{"compound": "SiC", "space_group": "P63mc", "system": "Be on Si's site at the Si core of the basal 90° Shockley partial, 4H polytype, Burgers vector 1/3⟨1-100⟩, line along ⟨11-20⟩, glide plane (0001), core structure: glide set, with the double-period reconstruction, one defect per 12.3 Å of line", "method": "r2SCAN", "nearest-neighbor distance of Be in bulk, q = -2 [Å]": 1.90, "Löwdin charge of Be in the bulk, charge state -2 [e]": 1.51}